compound & system & functional & remark & core-level Ti 2p3/2 binding-energy shift (relative to Ti bonded to 4 O in gaseous Ti(OiPr)4, after adding the adsorbate-free surface's work function) [eV] \\
\hline
TiN(111), with a full layer of NH in the places of the next N & Ti atom (in C9H21O3Ti; bonded to 3 O, and to N of the surface) of the adsorbed product of the step N-H* + Ti(OiPr)4 → N-Ti(OiPr)3* + iPrOH, coverage 1.08 per nm² & RPBE ΔSCF on r2SCAN+rVV10 geometries & not checked against measurements; an idealized termination; the product may have lower forms; less sure for a transition metal in a compound & -3.63 \\